Simulation summary

Calculations on Fe2O6W(010) (Pbcn) (on: cation) with r2SCAN+U yield an energy of adsorption of H2O at a metal or metalloid ion site of -1.07 eV. Calculations on wurtzite MnO(10-10) with r2SCAN+U yield an energy of adsorption of H2O at a metal or metalloid ion site of -1.10 eV, an energy of adsorption of CO at a metal or metalloid ion site of -0.51 eV and a CO adsorption energy minus H2O adsorption energy on a metal/metalloid cation of 0.59 eV. Calculations on CaO4V2(001) (Fddd) with r2SCAN+U (remark: with the H2O split) yield an energy of adsorption of H2O at a metal or metalloid ion site of -0.96 eV and a H2O adsorption energy minus NH3 adsorption energy on a metal/metalloid cation of -0.09 eV. With r2SCAN+U, we obtain for Ca2MoO6Ta(001) (P21/c) (on: cation) (remark: with the H2O split) an energy of adsorption of H2O at a metal or metalloid ion site of -1.79 eV and a H2O adsorption energy minus NH3 adsorption energy on a metal/metalloid cation of -0.42 eV. Calculations on the (100) surface of Ba2Ir3O8 (C2/m) with DFT (r2SCAN) yield an energy of adsorption of H2O at a metal or metalloid ion site of -0.95 eV, an energy of adsorption of NH3 at a metal or metalloid ion site of -0.74 eV and a H2O adsorption energy minus NH3 adsorption energy on a metal/metalloid cation of -0.21 eV. Calculations on Ruddlesden–Popper K2O7SrTa2(001) with DFT (r2SCAN) yield an energy of adsorption of H2O at a metal or metalloid ion site of -0.70 eV, an energy of adsorption of NH3 at a metal or metalloid ion site of -0.35 eV and a H2O adsorption energy minus NH3 adsorption energy on a metal/metalloid cation of -0.35 eV. With DFT (r2SCAN), we obtain for the (100) surface of Gd2TiO5 (Pnma) (on: cation) (remark: with the H2O split) an energy of adsorption of H2O at a metal or metalloid ion site of -2.30 eV and a H2O adsorption energy minus NH3 adsorption energy on a metal/metalloid cation of -1.15 eV. Calculations on orthorhombic HfO3Sr(010) (Pnma) with DFT (r2SCAN) (remark: with the H2O split) yield an energy of adsorption of H2O at a metal or metalloid ion site of -1.60 eV and a CO adsorption energy minus H2O adsorption energy on a metal/metalloid cation of 1.15 eV. Calculations on CoO5Te2(011) (Pnma) with r2SCAN+U yield an energy of adsorption of H2O at a metal or metalloid ion site of -0.60 eV, an energy of adsorption of NH3 at a metal or metalloid ion site of -0.69 eV and a H2O adsorption energy minus NH3 adsorption energy on a metal/metalloid cation of 0.09 eV. With r2SCAN+U, we obtain for alpha-Fe2O4Si(010) (on: cation) (remark: with the H2O split) an energy of adsorption of H2O at a metal or metalloid ion site of -1.87 eV. With r2SCAN+U, we obtain for spinel Cr2O4Zn(100) an energy of adsorption of H2O at a metal or metalloid ion site of -1.45 eV, an energy of adsorption of NH3 at a metal or metalloid ion site of -1.47 eV and a H2O adsorption energy minus NH3 adsorption energy on a metal/metalloid cation of 0.01 eV. With DFT (r2SCAN), we obtain for the (0001) surface of Ba3SrTa2O9 (P63/m) (remark: with the H2O split) an energy of adsorption of H2O at a metal or metalloid ion site of -1.51 eV and a CO adsorption energy minus H2O adsorption energy on a metal/metalloid cation of 1.19 eV. Calculations on Ruddlesden-Popper Ca3O7Ti2(100) with DFT (r2SCAN) (remark: with the H2O split) yield an energy of adsorption of H2O at a metal or metalloid ion site of -1.58 eV and a CO adsorption energy minus H2O adsorption energy on a metal/metalloid cation of 1.28 eV. With r2SCAN+U, we obtain for O4TiV2(11-2) (P-1) (on: cation) an energy of adsorption of H2O at a metal or metalloid ion site of -0.79 eV, an energy of adsorption of NH3 at a metal or metalloid ion site of -0.87 eV and a H2O adsorption energy minus NH3 adsorption energy on a metal/metalloid cation of 0.08 eV. Calculations on the (120) surface of V4O7 (P-1) with r2SCAN+U yield an energy of adsorption of H2O at a metal or metalloid ion site of -1.59 eV, an energy of adsorption of NH3 at a metal or metalloid ion site of -1.69 eV and a H2O adsorption energy minus NH3 adsorption energy on a metal/metalloid cation of 0.11 eV. Calculations on Mn2O5P(001) (C2/c) with r2SCAN+U yield an energy of adsorption of H2O at a metal or metalloid ion site of -1.19 eV, an energy of adsorption of CO at a metal or metalloid ion site of -0.59 eV and a CO adsorption energy minus H2O adsorption energy on a metal/metalloid cation of 0.60 eV. Calculations on Co3Fe8O16Zn(010) (Cm) (on: cation) with r2SCAN+U (remark: with the H2O split) yield an energy of adsorption of H2O at a metal or metalloid ion site of -2.12 eV and a H2O adsorption energy minus NH3 adsorption energy on a metal/metalloid cation of -0.42 eV. Calculations on Li4Mn3Ni3O16W2(010) (Cm) with r2SCAN+U (remark: with the H2O split) yield an energy of adsorption of H2O at a metal or metalloid ion site of -1.63 eV and a H2O adsorption energy minus NH3 adsorption energy on a metal/metalloid cation of -0.45 eV. With DFT (r2SCAN), we obtain for NpO12Sm6(0001) (R-3) (remark: with the H2O split) an energy of adsorption of H2O at a metal or metalloid ion site of -1.61 eV and a H2O adsorption energy minus NH3 adsorption energy on a metal/metalloid cation of -0.87 eV. With r2SCAN+U, we obtain for O4ScW(010) (Cmmm) an energy of adsorption of H2O at a metal or metalloid ion site of -1.04 eV, an energy of adsorption of CO at a metal or metalloid ion site of -0.47 eV and a CO adsorption energy minus H2O adsorption energy on a metal/metalloid cation of 0.57 eV. With r2SCAN+U, we obtain for Ba3O13V4(100) (C2/c) an energy of adsorption of H2O at a metal or metalloid ion site of -0.84 eV, an energy of adsorption of NH3 at a metal or metalloid ion site of -0.59 eV and a H2O adsorption energy minus NH3 adsorption energy on a metal/metalloid cation of -0.25 eV. With DFT (r2SCAN), we obtain for Al2Ge2O7(11-1) (C2/c) an energy of adsorption of H2O at a metal or metalloid ion site of -1.72 eV, an energy of adsorption of NH3 at a metal or metalloid ion site of -1.82 eV and a H2O adsorption energy minus NH3 adsorption energy on a metal/metalloid cation of 0.09 eV. Calculations on Ag2O4SiZn(010) (Pc) with DFT (r2SCAN) yield an energy of adsorption of H2O at a metal or metalloid ion site of -0.83 eV, an energy of adsorption of NH3 at a metal or metalloid ion site of -1.10 eV and a H2O adsorption energy minus NH3 adsorption energy on a metal/metalloid cation of 0.27 eV. With DFT (r2SCAN), we obtain for NaNdO8S2(001) (P-1) an energy of adsorption of H2O at a metal or metalloid ion site of -0.96 eV, an energy of adsorption of NH3 at a metal or metalloid ion site of -1.13 eV and a H2O adsorption energy minus NH3 adsorption energy on a metal/metalloid cation of 0.17 eV.